| Crystal | Symmetry | System | Method | Remark | Result | measured |
|---|---|---|---|---|---|---|
| Ca₂CdAsSb | Cmc2₁, orthorhombic | bismuth-on-cadmium substitution, site fraction 1/6 | PBEsol | - | calculated largest energy gap near the Fermi level 0.418 eV; calculated E_LUMO − E_HOMO 0.000 eV | - |
| bismuth indium oxide Bi₃InO₆ | R3̄, rhombohedral | zinc-on-indium substitution (site 2 of 2), site fraction 1/4 | HISS | - | calculated largest energy gap near the Fermi level 3.417 eV; calculated E_LUMO − E_HOMO 0.000 eV; cell spin magnetic moment 1 μ_B; maximum spin magnetic moment on a single atom 0.094 μ_B | - |
| lanthanum manganese gallium sulfide La₃MnGaS₇ | P6₃, hexagonal | arsenic-on-sulfur substitution (site 1 of 3), site fraction 1/14 | HSE06 | not the ground state | calculated largest energy gap near the Fermi level 2.127 eV; calculated E_LUMO − E_HOMO 0.201 eV; cell spin magnetic moment 9 μ_B; maximum spin magnetic moment on a single atom 4.409 μ_B | - |
| Ga₃AlAs₃Sb | R3m, rhombohedral | phosphorus-on-arsenic substitution (site 2 of 3), site fraction 1/12 | HSE06 | - | calculated largest energy gap near the Fermi level 0.702 eV; calculated E_LUMO − E_HOMO 0.702 eV | - |
| Sn₂Ge₅Si₅ | P4̄m2, tetragonal | neutral interstitial copper, 48 atoms/cell | HSE06 | - | calculated largest energy gap near the Fermi level 0.241 eV; calculated E_LUMO − E_HOMO 0.000 eV | - |
| B1 ZnO | - | calcium-on-zinc substitution, site fraction 1/27 | mBEEF | - | calculated largest energy gap near the Fermi level 1.728 eV; calculated E_LUMO − E_HOMO 1.728 eV | undoped ZnO (phase not stated): band gap = 3.2 eV (near room temperature) |
| Hg₂Zn₅Se₂Te₅ | P1, triclinic | - | HSE06 | - | calculated largest energy gap near the Fermi level 1.140 eV; calculated E_LUMO − E_HOMO 1.140 eV | - |
| Rb2KTeH | P4/mmm | neutral H vacancy, 40-atom cell | DD-RSH-CAM | doubtful | calculated largest energy gap near the Fermi level 2.109 eV | - |
| In5P3AsSb | Cm | neutral In vacancy (next to 2 As, 1 P and 1 Sb), 30-atom cell | HSE06 | - | calculated largest energy gap near the Fermi level 0.319 eV; calculated E_LUMO − E_HOMO 0.319 eV; cell spin magnetic moment 1 μ_B; maximum spin magnetic moment on a single atom 0.177 μ_B | - |
| In₄Al₃P₄As₃ | P1, triclinic | neutral phosphorus-on-indium antisite (site 4 of 4), 28 atoms/cell | revM06 | - | calculated largest energy gap near the Fermi level 1.800 eV; calculated E_LUMO − E_HOMO 1.800 eV | - |
| cadmium zinc oxide CdZn₆O₇ | Imm2, orthorhombic | neutral missing oxygen atom (site 2 of 4), 28 atoms/cell | vdW-DF2 | - | calculated largest energy gap near the Fermi level 0.662 eV; calculated E_LUMO − E_HOMO 0.662 eV | - |
| ZnTe | P6422 | Pb substituting for Zn, 1 in 12 | LDA | - | calculated largest energy gap near the Fermi level 0.281 eV; calculated E_LUMO − E_HOMO 0.281 eV | undoped ZnTe (zincblende, F-43m): band gap = 2.28 eV (300 K) |
| half-Heusler TiPtGe | F4̄3m, cubic | - | DD-RSH-CAM | - | calculated largest energy gap near the Fermi level 1.393 eV; calculated E_LUMO − E_HOMO 1.393 eV | - |
| cadmium manganese sulfide Cd₄MnS₅ | I4̄, tetragonal | iodine-on-sulfur substitution (next to 3 Cd and 1 Mn), site fraction 1/15 | LDA | doubtful: the moment doesn't fit the electron count, so bands are partly filled on this k-mesh | calculated largest energy gap near the Fermi level 0.364 eV; calculated E_LUMO − E_HOMO 0.000 eV | - |
| Ag₂HgSiSe₃Te | Cm, monoclinic | bromine-on-selenium substitution (site 2 of 2), site fraction 1/12 | r2SCAN | - | calculated largest energy gap near the Fermi level 0.315 eV; calculated E_LUMO − E_HOMO 0.000 eV | - |
| In₂Ga₄P₅As | P3m1, trigonal | cadmium-on-gallium substitution (site 2 of 4), site fraction 1/16 | sX-LDA | - | calculated largest energy gap near the Fermi level 1.076 eV; calculated E_LUMO − E_HOMO 0.000 eV | - |
| NaBC | P6₃/mmc, hexagonal | strontium-on-sodium substitution, x_Sr = 12.5% | mTASK | doubtful | calculated largest energy gap near the Fermi level 0.606 eV | - |
| magnesium telluride MgTe | R3m, rhombohedral | - | HSE06 | - | calculated largest energy gap near the Fermi level 3.301 eV; calculated E_LUMO − E_HOMO 3.301 eV | MgTe (phase not stated): band gap = 3.5 eV (approximate value) |
| AgTl2CrCl6 | C2/m | - | LDA | - | calculated largest energy gap near the Fermi level 0.708 eV; calculated E_LUMO − E_HOMO 0.708 eV | - |
| lithium rhenium nitride Li₅ReN₄ | Pmmn, orthorhombic | molybdenum-on-rhenium substitution, site fraction 1/4 | optB88-vdW | - | calculated largest energy gap near the Fermi level 2.817 eV; calculated E_LUMO − E_HOMO 0.037 eV | - |
| CrIn₂SbO₈ | Cmmm, orthorhombic | - | HSE06 | - | calculated largest energy gap near the Fermi level 1.576 eV; calculated E_LUMO − E_HOMO 1.576 eV; maximum spin magnetic moment on a single atom 1.082 μ_B | - |
| strontium bismuth sulfide SrBi₂S₄ | Cmcm, orthorhombic | arsenic-on-sulfur substitution (next to 4 Bi), site fraction 1/16 | r2SCAN | doubtful: the cell's symmetry or starting geometry may have kept it from a lower structure | calculated largest energy gap near the Fermi level 0.442 eV; calculated E_LUMO − E_HOMO 0.430 eV | - |
| WMo₃S₄Te₄ | Cm, monoclinic | phosphorus-on-tellurium substitution (site 4 of 4), site fraction 1/16 | HSE06+D3(BJ) | - | calculated largest energy gap near the Fermi level 0.610 eV; calculated E_LUMO − E_HOMO 0.000 eV | - |
| rubidium copper bromide RbCu₂Br₃ | Cmcm, orthorhombic | iodine-on-bromine substitution (4-fold site), site fraction 1/12 | SOGGA | - | calculated largest energy gap near the Fermi level 1.542 eV; calculated E_LUMO − E_HOMO 1.542 eV | - |